When F(C) in diamond (C) (charge -2, spin 1/2, about Cs symmetry, nucleus: C with 4 C at 1.53 to 1.55 Å, 3.7 Å from the atom with the most spin) is calculated with r2SCAN on HSE06 geometries (remark: in a test radical the isotropic part was over 25% off the all-electron value), the isotropic ¹³C hyperfine coupling a is 12.7 MHz and the axial ¹³C hyperfine coupling b (A∥ = a + 2b) is 0.81 MHz.

When V(Si)-As(Si) in 4H-SiC (P63mc, hexagonal) (4H polytype, charge -2, spin 1/2, on the quasi-cubic site of Si and the quasi-cubic site of Si, about C1 symmetry, nucleus: C with 3 Si at 1.78 Å, 3.38 Å from the atom with the most spin) is calculated with PBEsol on HSE06 geometries, the isotropic ¹³C hyperfine coupling a is 28.5 MHz, the axial ¹³C hyperfine coupling b (A∥ = a + 2b) is 16.7 MHz and the net spin on the atom (in its Voronoi cell) is 0.188 electrons.

We ran HSE06 hybrid DFT on P(Si)-C(O) in quartz (SiO2) (P3221, trigonal) (charge +1, spin 1, about C1 symmetry, nucleus: C with 1 P at 1.71 Å and 1 Si at 1.82 Å, part of the defect and with the most spin) and found that its isotropic ¹³C hyperfine coupling a is 116 MHz, its axial ¹³C hyperfine coupling b (A∥ = a + 2b) is -37.7 MHz, its net spin on the atom (in its Voronoi cell) is 1.675 electrons, its net s spin on the atom (in its PAW sphere) is 0.062 electrons and its net p spin on the atom (in its PAW sphere) is 0.817 electrons.

We ran HSE06 hybrid DFT on C(Si) in beta-Si3N4 (charge -1, spin 1/2, about C1 symmetry, nucleus: C with 3 N at 1.44 to 1.46 Å, part of the defect and with the most spin) (remark: this charge is never the stable one) and found that its isotropic ¹³C hyperfine coupling a is 187 MHz, its axial ¹³C hyperfine coupling b (A∥ = a + 2b) is 77.6 MHz, its net spin on the atom (in its Voronoi cell) is 0.641 electrons, its net s spin on the atom (in its PAW sphere) is 0.040 electrons and its net p spin on the atom (in its PAW sphere) is 0.405 electrons.

When C(O) in monoclinic HfZrO4 (Pc, monoclinic) (polar orthorhombic phase, Hf and Zr in alternate (001) planes, charge +3, spin 1/2, on the O site with 2 Hf and 2 Zr at a mean 2.19 Å, about C1 symmetry, nucleus: C with 2 O at 1.38 to 1.39 Å, 1 Hf at 2.26 Å and 2 Zr at 2.32 to 2.74 Å, part of the defect and with the most spin) is calculated with HSE06 hybrid DFT, the isotropic ¹³C hyperfine coupling a is 71.5 MHz, the axial ¹³C hyperfine coupling b (A∥ = a + 2b) is 63.1 MHz, the net spin on the atom (in its Voronoi cell) is 0.562 electrons, the net s spin on the atom (in its PAW sphere) is 0.021 electrons and the net p spin on the atom (in its PAW sphere) is 0.314 electrons.

We ran r2SCAN on HSE06 geometries on H(i)-C(Al) in α-Al2O3 (charge +1, spin 1/2, about C1 symmetry, nucleus: C with 3 O at 1.38 to 1.40 Å, part of the defect and with the most spin) (remark: this charge is never the stable one; in a test radical the isotropic part was over 25% off the all-electron value) and found that its isotropic ¹³C hyperfine coupling a is 476 MHz and its axial ¹³C hyperfine coupling b (A∥ = a + 2b) is 82.0 MHz.